DFT results

* monoclinic gallium(III) oxide, titanium-fluorine pair (Ti_Ga–F_O), charge +1, spin 1/2, on the O site with 3 Ga at a mean 1.91 Å and the Ga site with 6 O at a mean 2.00 Å, about C1 symmetry, nucleus: O with 2 Ga at 1.83 to 1.93 Å and 1 Ti at 1.99 Å, 1.99 Å from the atom with the most spin: r2SCAN on HSE06 geometries eQV_zz/h at the ¹⁷O nucleus -3.75 MHz, spin-up minus spin-down electron count in the atom's Voronoi cell 0.020 electrons
* ferroelectric orthorhombic hafnia, titanium-fluorine pair (Ti_Hf–F_O), charge 0, spin 1/2, on the O site with 3 Hf at a mean 2.10 Å, about C1 symmetry, nucleus: O with 1 Ti at 2.09 Å and 3 Hf at 2.11 to 2.21 Å, 2.09 Å from the atom with the most spin: r2SCAN on HSE06 geometries (remark: the electron may be partly the host's own) eQV_zz/h at the ¹⁷O nucleus -1.25 MHz, spin-up minus spin-down electron count in the atom's Voronoi cell 0.002 electrons
* monoclinic zirconium dioxide in P21/c, titanium-for-zirconium substitution, charge -1, spin 1/2, about C1 symmetry, nucleus: O with 3 Zr at 2.13 to 2.23 Å and 1 Ti at 2.18 Å, 2.18 Å from the atom with the most spin: DD-PBE0 on HSE06 geometries (remark: the sign means little, as η is near 1) eQV_zz/h at the ¹⁷O nucleus -0.65 MHz
* ZrSiO4 (zirconium silicate) in I41/amd, aluminum-for-silicon substitution, charge +1, spin 1, about C2 symmetry, nucleus: O with 1 Al at 1.79 Å and 2 Zr at 2.23 to 2.38 Å, with the most spin, mean of 2 alike: r2SCAN on HSE06 geometries (remark: a lower, rearranged state exists) eQV_zz/h at the ¹⁷O nucleus -11.4 MHz, spin-up minus spin-down electron count in the atom's Voronoi cell 0.703 electrons
* HfZrO4 (HZO) in Pc, tantalum-aluminum pair (Ta_Hf–Al_Hf), polar orthorhombic phase, Hf and Zr in alternate (001) planes, charge +1, spin 1/2, about C1 symmetry, nucleus: O with 1 Al at 1.96 Å, 1 Hf at 2.05 Å and 1 Zr at 2.19 Å, 2.41 Å from the atom with the most spin: r2SCAN on HSE06 geometries eQV_zz/h at the ¹⁷O nucleus -2.03 MHz, spin-up minus spin-down electron count in the atom's Voronoi cell 0.179 electrons
* α-aluminum oxide, gallium-chlorine pair (Ga_Al–Cl_O), charge +2, spin 1/2, about C1 symmetry, nucleus: O with 3 Al at 1.87 to 2.04 Å and 1 Ga at 2.11 Å, 2.64 Å from the atom with the most spin: HSE06 (remark: the sign means little, as η is near 1) eQV_zz/h at the ¹⁷O nucleus 1.99 MHz, η_Q 0.91
* MgO (magnesium oxide), titanium-for-magnesium substitution, charge +1, spin 1/2, about D4h symmetry, nucleus: O with 6 Mg at 2.08 to 2.11 Å, 4.7 Å from the atom with the most spin, mean of 8 alike: r2SCAN on HSE06 geometries eQV_zz/h at the ¹⁷O nucleus -0.04 MHz, spin-up minus spin-down electron count in the atom's Voronoi cell 0.001 electrons
* cubic yttria in Ia-3, copper-for-yttrium substitution, charge +1, spin 1/2, on the Y site with 6 O at a mean 2.28 Å, about C1 symmetry, nucleus: O with 4 Y at 2.28 to 2.37 Å, 2.7 Å from the atom with the most spin: r2SCAN on HSE06 geometries eQV_zz/h at the ¹⁷O nucleus -2.34 MHz, spin-up minus spin-down electron count in the atom's Voronoi cell 0.143 electrons
* alpha-quartz SiO2 in P3221, F on O's site next to Hf on Si's site, charge 0, spin 1/2, about C1 symmetry, nucleus: O with 1 Si at 1.60 Å and 1 Hf at 1.91 Å, 4.58 Å from the atom with the most spin: r2SCAN on HSE06 geometries (remark: this charge is never the stable one) eQV_zz/h at the ¹⁷O nucleus -2.72 MHz, spin-up minus spin-down electron count in the atom's Voronoi cell 0.020 electrons
* ZnO (zinc oxide), indium-copper pair (In_Zn–Cu_Zn), charge +1, spin 1/2, about C1 symmetry, nucleus: O with 1 Cu at 1.91 Å and 3 Zn at 1.96 to 1.99 Å, 1.91 Å from the atom with the most spin: r2SCAN on HSE06 geometries eQV_zz/h at the ¹⁷O nucleus -1.26 MHz, spin-up minus spin-down electron count in the atom's Voronoi cell 0.072 electrons
* HfSiO4 in I41/amd, B on Si's site next to a vacancy of O, charge 0, spin 1/2, about Cs symmetry, nucleus: O with 1 B at 1.39 Å and 2 Hf at 2.25 Å, 4.42 Å from the atom with the most spin: r2SCAN on HSE06 geometries eQV_zz/h at the ¹⁷O nucleus 5.12 MHz, spin-up minus spin-down electron count in the atom's Voronoi cell 0.041 electrons